- PtNi2Al3 in P4/mmm: HSE06 hybrid DFT N(E) within ~0.2 eV of EF 0.301 states/eV per atom
- Ti3Zn2Cd in Cmmm: r2SCAN meta-GGA N(E) within ~0.2 eV of EF 0.525 states/eV per atom, spin polarization around the Fermi energy 15.88 %, largest single-site spin moment (m_max) 0.885 Bohr magnetons
- MgAgZn2 in P4/mmm: LDA+SOC N(E) within ~0.2 eV of EF 0.292 states/eV per atom, mean Fermi velocity ⟨vF⟩ 11.49 10⁵ m/s
- Nb2Ga in I4/mmm: HSE06 hybrid DFT N(E) within ~0.2 eV of EF 0.722 states/eV per atom, mean Fermi velocity ⟨vF⟩ 3.090 10⁵ m/s